DFT results

Q: What does GGA-PBE give for tetragonal Pb2HfTiO6 (space group I4/m)?
A: The average volume per atom is 13 A^3/atom.

Q: What does GGA-PBEsol give for orthorhombic ZnB2CSi (space group Pmn21) (at 1.5 GPa)?
A: The average DOS within approximately ±0.2 eV of the Fermi level is 0.196 states/eV per atom.

Task: estimate the revPBE result for rhombohedral Hf5CN4 (space group R-3m).
Answer: average DOS within approximately ±0.2 eV of the Fermi level 0.305 states/eV per atom

Task: estimate the HSE06@PBE result for β-TaNO.
Answer: calculated bandgap 3.3 eV
Experiment gives it a band gap of 2.5 eV.